Calculated properties

Task: estimate the PBEsol result for Be3Hg2S4Se (R3m).
Answer: mean atomic volume 19 Å3/atom

Task: estimate the PBE result for ordered Sn0.2Si0.3Ge0.5 (R3m) (-2.25% (11-20) biaxial strain).
Answer: mean atomic volume 24 Å3/atom

Task: estimate the r²SCAN result for silver hydrogen fluoride (R-3m).
Answer: electron band mass 0.57 m_e

Q: What does PBE give for ordered Mg0.375Cd0.375Zn0.25S (C2/m) (at 1.5 gigapascals) (remark: doubtful)?
A: The electron band mass is 0.27 m_e.

Task: estimate the PBEsol result for InGa2P2As (P3m1) (at 2 GPa).
Answer: lowest zone-centre optic mode frequency (negative when imaginary) 42.56 cm^-1

Task: estimate the PBE result for CeRuPO (P4/nmm) (at 15 GPa) (remark: doubtful: the average over energy may be far from the value at the Fermi level itself, and can even change the other way).
Answer: density of states within about 0.2 eV of the Fermi energy 0.673 states/eV per atom

Q: What does PBEsol give for Au2BiO4Sc (P-3m1) (-1.5% (0001) biaxial strain)?
A: The strain energy per atom is 2.785 meV per atom and the average in-plane stress (σxx + σyy)/2 (tensile > 0) is -1.799 GPa.

Task: estimate the PW91 result for a freestanding sheet of ordered SnSe1.5S0.5.
Answer: CBM depth below vacuum 5.4 eV

Task: estimate the LDA result for MgSe3Zn2 (P3m1).
Answer: orientationally averaged effective hole mass (harmonic average) 0.304 m_e

Task: estimate the r²SCAN result for HfO4Sn (Cmmm) (+1% biaxial strain parallel to (001), zero out-of-plane strain).
Answer: strain energy per atom 3.131 meV per atom and average in-plane stress (σxx + σyy)/2 (tensile > 0) 4.517 GPa

Task: estimate the LDA result for O6Si2Sn (C222) (at 12 gigapascals).
Answer: orientationally averaged effective hole mass (harmonic average) 1.181 m_e

Q: What does HSE06@PBE give for ordered Ge0.5Si0.5O2 (Cmmm) (+2% strain along the [100] axis, no transverse cell relaxation)?
A: The calculated minimum direct energy gap is 4.427 eV.

Task: estimate the LDA result for ordered Mg0.75Zn0.25O (P4/mmm).
Answer: elastic stiffness constant C33 317.5 GPa, elastic stiffness constant C44 134.9 GPa, Hill-averaged Poisson ratio 0.209, longitudinal wave velocity of the polycrystalline aggregate 8.570 km/s, polycrystalline transverse sound velocity 5.197 km/s and ΘD (elastic) 815.6 K

Task: estimate the PET-OMat-S (machine-learned potential) result for Co2IrRuSi8 (R3m).
Answer: lowest zone-centre optic mode frequency (negative when imaginary) 63.35 cm^-1

Task: estimate the PBE+D3(BJ) result for beta-InSe (P63/mmc) (at 1 GPa).
Answer: volume change -3.199 %

Q: What does revTPSS give for KPd2O3 (R-3m) (remark: doubtful)?
A: The electron band mass is 2.73 m_e.